At the r²SCAN+rVV10 level, trigonal CdICl (P3m1, No. 156) shows a ΔE_f of -1.03 eV/atom.